Simulation summary

## Ag8In2Sb (C2/m, no. 12)
DFT-PBEsol results
near-Fermi-level density of states (DOS, window half-width ≈ 0.4 eV): 0.262 states/eV per atom

## B2Ti3Zr (Cm, no. 8)
DFT-r2SCAN results
near-Fermi-level density of states (DOS, window half-width ≈ 0.4 eV): 0.768 states/eV per atom

## Ir2O8RuW (Cmm2, no. 35), [100] axis strained uniaxially by +2%
DFT-PBEsol results
near-Fermi-level density of states (DOS, window half-width ≈ 0.4 eV): 0.483 states/eV per atom

## NTa8 (P42/mnm, no. 136)
HISS results
near-Fermi-level density of states (DOS, window half-width ≈ 0.4 eV): 0.584 states/eV per atom

## AsTa (Cmcm, no. 63)
mBEEF results
near-Fermi-level density of states (DOS, window half-width ≈ 0.4 eV): 0.467 states/eV per atom

## Ag2AuGa4Sr (I4/mmm, no. 139), [001] axis strained uniaxially by +2.4%
DFT-r2SCAN results
near-Fermi-level density of states (DOS, window half-width ≈ 0.4 eV): 0.371 states/eV per atom
uniaxial stress (tension positive): 0.945 GPa

## Ga2MoNi12Ta (I4/mmm, no. 139)
DFT-PBEsol results
near-Fermi-level density of states (DOS, window half-width ≈ 0.4 eV): 0.581 states/eV per atom

## Be3MoN3 (Cmcm, no. 63)
DFT-r2SCAN results
near-Fermi-level density of states (DOS, window half-width ≈ 0.4 eV): 0.259 states/eV per atom

## Se7Ta2TeTi2 (Pm, no. 6), biaxially strained by -2% in the (001) plane
rev-vdW-DF2 results
near-Fermi-level density of states (DOS, window half-width ≈ 0.4 eV): 0.474 states/eV per atom
strain energy: 8.243 meV atom⁻¹
average in-plane normal stress (+ tensile, − compressive): -2.737 GPa

## W3VS8 (P-6m2)
r²SCAN+D3(BJ) results
near-Fermi-level density of states (DOS, window half-width ≈ 0.4 eV): 0.102 states/eV per atom
spin polarisation in the vicinity of the Fermi level: -50.36 %
largest atomic spin magnetic moment: 0.991 μB

## Se6TaTe2Ti3 (P-6m2, no. 187), lattice parameters set to TaMo3Se6Te2 values
HSE06+D3(BJ) results
near-Fermi-level density of states (DOS, window half-width ≈ 0.4 eV): 0.348 states/eV per atom

## Hf6Co4Cu5Au (Amm2), -1.6% uniaxial strain along [001]
r²SCAN+rVV10 results
near-Fermi-level density of states (DOS, window half-width ≈ 0.4 eV): 0.694 states/eV per atom
strain energy: 1.981 meV atom⁻¹
uniaxial stress (tension positive): -2.307 GPa

## EuZn (Pnma)
HSE12s results
near-Fermi-level density of states (DOS, window half-width ≈ 0.4 eV): 0.742 states/eV per atom
spin polarisation in the vicinity of the Fermi level: 24.75 %
largest atomic spin magnetic moment: 7.106 μB

## Ti3Pd2Ni2P4 (Pm), on the lattice of Zr3Pd2Ni2P4
DFT-r2SCAN results
near-Fermi-level density of states (DOS, window half-width ≈ 0.4 eV): 0.463 states/eV per atom

## N3V2W (P3, no. 143)
DFT-r2SCAN results
near-Fermi-level density of states (DOS, window half-width ≈ 0.4 eV): 0.593 states/eV per atom

## Ag6HfMg3Ti2 (Cmmm, no. 65)
DFT-PBEsol results
near-Fermi-level density of states (DOS, window half-width ≈ 0.4 eV): 0.744 states/eV per atom
spin polarisation in the vicinity of the Fermi level: 1.59 %
largest atomic spin magnetic moment: 0.629 μB